First-principles data

4H-silicon carbide in P63mc, molybdenum at the silicon position, 4H polytype, charge 0, spin 1, on the quasi-cubic site of Si, about C3v symmetry, nucleus: C with 4 Si at 1.87 to 1.90 Å, 4.76 Å from the atom with the most spin, mean of 6 alike; PBEsol on HSE06 geometries; isotropic ¹³C hyperfine coupling a 1.90 MHz; axial ¹³C hyperfine coupling b (A∥ = a + 2b) 0.20 MHz; net spin on the atom (in its Voronoi cell) 0.003 electrons